First-principles data

Q: What does transition-state theory on HSE06-D3(BJ)//r2SCAN+rVV10 give for tricarbonyl(1,3-cyclohexadiene)ruthenium adsorbed on a full inhibitor layer of (dimethylamino)trimethylsilane (bound by SiMe3(NMe2) + H* → SiC3H9* + C2H7N; 2.8 per nm²), less one molecule per cell, on amorphous SiO2 with 4.1 OH per nm² (1.45 nm² cell) (remark: not checked against measurements; one patch of a glass that a learned potential made; the slab has a lower form; with estimated vibrations)?
A: The molecular desorption activation energy from the local Arrhenius slope at 250 °C is 0.62 eV, the lg(k_des/s⁻¹), molecular desorption, T = 150 °C is 10.7, the lg(k_des/s⁻¹), molecular desorption, T = 250 °C is 12.1 and the lg(k_des/s⁻¹), molecular desorption, T = 350 °C is 13.0.